Simulation summary

crystal & symmetry & system & theory & remark & result & lab value \\
\hline
Li$_2$Hg$_2$In & P4/mbm, #127 & - & r²SCAN & - & volume 20.0 Å³/atom & - \\
ternary skutterudite Ge$_3$Ir$_2$S$_3$ & - & - & HSE & - & theoretical band gap 1.60 eV & - \\
LiUSiO$_5$ & Aem2, #39 & - & r²SCAN & - & volume 13.0 Å³/atom & - \\
KGa$_5$Sn$_8$O$_{16}$ & I$\bar{4}$, #82 & gap: G0W0, wavelength: 589, thickness: 500 & r²SCAN & - & theoretical Kane energy of the transition across the least direct gap 1.09 eV & - \\
Li$_5$Zn$_4$Ta$_7$O$_{24}$ & R3, #146 & start: r²SCAN & GW (G0W0 from r2SCAN) & - & theoretical band gap 5.31 eV & - \\
LuPaTc$_2$ & Fm$\bar{3}$m, #225 & - & GGA-PBEsol & - & volume 18.7 Å³/atom & - \\
CaPbO$_3$ & Cmcm, #63 & - & r²SCAN & - & volume 13.3 Å³/atom & - \\
MoIrSi & Pnma, #62 & - & r²SCAN & - & net moment 0.00 μB/atom & - \\
CaZr(BO$_3$)$_2$ & R$\bar{3}$, #148 & - & r²SCAN & - & volume 11.3 Å³/atom & - \\
NaLi$_2$NbSe$_4$ & P$\bar{1}$, #2 & - & r2SCAN+rVV10 & - & density 4.26 g/cm³; energy above competing phases 28 meV/atom; cohesive energy 3.90 eV/atom & - \\
CeRuC$_2$ & Cmcm, #63 & - & r²SCAN & - & density 8.24 g/cm³; energy above competing phases -47 meV/atom; cohesive energy 6.68 eV/atom; states at Fermi level 0.50 per eV per atom & - \\
Rh$_2$IrPt$_4$Cu$_2$ & I4mm, #107 & - & r2SCAN+rVV10, from the optical spectrum & - & plasma energy of the free electrons 6.28 eV & - \\
Y$_2$SiCl$_2$ & P$\bar{3}$m1, #164 & temperature: 300, bands: hse06 & Boltzmann transport with scattering in proportion to the density of states (r2SCAN's bands fitted to HSE06's, with spin-orbit coupling) & - & Seebeck coefficient without doping at 300 K, with scattering in proportion to the density of states -469 μV/K & - \\
ZrRuSb & F$\bar{4}$3m, #216 & - & r²SCAN & - & volume 21.0 Å³/atom & - \\
RbTaF6 & R-3 & - & r²SCAN & without LO-TO splitting & top optical phonon 687 cm-1 & - \\
SrLuMoH$_7$ & P3m1, #156 & - & HSE & - & theoretical least direct gap 2.05 eV & - \\
alpha-Cs2MoO4 & Pnma & - & r²SCAN & - & net moment 0.00 μB/atom & - \\
SrP & Immm, #71 & - & r²SCAN & - & net moment 0.00 μB/atom & - \\
PbTe & P6$_3$/mmc, #194 & temperature: 600, bands: hse06 & Boltzmann transport at a constant relaxation time (r2SCAN's bands fitted to HSE06's, with spin-orbit coupling) & - & Seebeck coefficient without doping at 600 K -78 μV/K & - \\
NbS$_2$Cl$_2$ & C2/m, #12 & - & r2SCAN+rVV10 & - & density 3.50 g/cm³; energy above competing phases -52 meV/atom; cohesive energy 4.39 eV/atom & density = 3.45 g/cm³ (monoclinic, X-ray density) \\
CaCl2 & Pa-3 & - & r2SCAN+rVV10 & - & theoretical band gap 6.04 eV & CaCl2 (Pnnm): band gap = 10.5 eV (single crystal, XPS and quantum yield) \\
RbAsCl$_6$ & R$\bar{3}$, #148 & - & r2SCAN+rVV10 & - & net moment 0.00 μB/atom & - \\
SrCaZr$_2$O$_6$ & P4$_2$mc, #105 & - & r²SCAN & - & net moment 0.00 μB/atom & - \\
MgAgBi & F$\bar{4}$3m, #216 & - & isotropic Eliashberg theory in PBEsol & - & superconducting temperature by isotropic Eliashberg theory 0.0 K & - \\